Task: estimate the DFT (r2SCAN) result for Ru-doped Σ13 (431)[-111] symmetric tilt grain boundary in bcc Mo (one solute atom per 1.01 nm²) (remark: not checked against measurements).
Answer: free-surface segregation energy from a substitutional site in bulk Mo (negative if bound) (solute at its most stable site on either fracture surface) -0.85 eV